Task: estimate the Boltzmann transport at a constant relaxation time (r2SCAN's bands fitted to HSE06's, with spin-orbit coupling) result for Ag₂ZnGeTe₄ (I-4) (temperature: 300, bands: hse06, doping: 19).
Answer: thermopower at 300 K for 10¹⁹ cm⁻³ hole doping within the constant scattering time approximation 193 μV/K, conductivity effective mass m*_c for 10¹⁹ cm⁻³ p-type doping at 300 K 0.37 m_e, complexity factor at 300 K under 10¹⁹ cm⁻³ hole doping 1.2, peak thermoelectric power factor (PF) for holes at 300 K with a constant relaxation time of 10 fs 4.5 μW/(cm K²), peak thermoelectric power factor (PF) for holes along the most favourable axis at 300 K with a constant relaxation time of 10 fs 5.1 μW/(cm K²) and thermoelectric power factor (PF) anisotropy ratio, best/worst axis, with hole doping optimised for the best axis (T = 300 K) 1.3